DFT results

When the reaction SiH2Cl2(g) → SiH2Cl* + Cl* (dissociative adsorption; SiH2Cl goes to the Ge atom and Cl to the Si atom) at two neighbouring rebonded atoms at a step's foot (bare Si and bare Ge) on otherwise H-covered Si(001)-2×1 with rebonded SB steps (4.73 nm² cell) is calculated with transition-state theory on rev-vdW-DF2//r2SCAN+rVV10 (remark: r2SCAN+rVV10 missed its lab check on barriers; a barrierless path may exist), the log10 of the rate of crossing the barrier in s⁻¹ (from the gas at 1 Torr, per free site, 600 °C) is 4.1, the log10 of the rate of crossing the barrier in s⁻¹ (from the gas at 1 Torr, per free site, 800 °C) is 3.7, the log10 of the rate of crossing the barrier in s⁻¹ (from the gas at 1 Torr, per free site, 1000 °C) is 3.4, the log10 of the rate constant of crossing the barrier in s⁻¹ (from the adsorbed state, 400 °C) is 11.1, the log10 of the rate constant of crossing the barrier in s⁻¹ (from the adsorbed state, 600 °C) is 11.3 and the log10 of the rate constant of crossing the barrier in s⁻¹ (from the adsorbed state, 800 °C) is 11.4.
When the etch step (*Si)GeI3 + H(g) → *Si• + GeHI3(g) (H• breaking the last Ge-Si back bond, from the Ge side) on Si(111) with one H bonded to every outermost Si atom (cell area 1.15 nm²) is calculated with transition-state theory on rev-vdW-DF2//r2SCAN+rVV10 (remark: r2SCAN+rVV10 missed its lab check on barriers; semilocal DFT tends to lower or remove radicals' barriers), the log10 of the rate of crossing the barrier in s⁻¹ (from the gas at 1 Torr, per free site, 25 °C) is 4.6, the log10 of the rate of crossing the barrier in s⁻¹ (from the gas at 1 Torr, per free site, 250 °C) is 4.9 and the log10 of the rate of crossing the barrier in s⁻¹ (from the gas at 1 Torr, per free site, 600 °C) is 5.1.
When the reaction O-H* + SiH4 → O-SiH3* + H2 (first ligand exchange) on amorphous SiO2 with a surface OH concentration of 4.1 per nm² (surface supercell of 1.45 nm²) is calculated with transition-state theory on r2SCAN+rVV10 (remark: this method missed its lab check on barriers; one patch of a glass that a learned potential made), the log10 of the rate of crossing the barrier in s⁻¹ (from the gas at 1 Torr, per free site, 100 °C) is -12.5, the log10 of the rate of crossing the barrier in s⁻¹ (from the gas at 1 Torr, per free site, 200 °C) is -9.5, the log10 of the rate of crossing the barrier in s⁻¹ (from the gas at 1 Torr, per free site, 300 °C) is -7.5, the log10 of the rate of crossing the barrier in s⁻¹ (from the gas at 1 Torr, per free site, 400 °C) is -6.0, the log10 of the rate constant of crossing the barrier in s⁻¹ (from the adsorbed state, 100 °C) is -7.2 and the log10 of the rate constant of crossing the barrier in s⁻¹ (from the adsorbed state, 200 °C) is -3.4.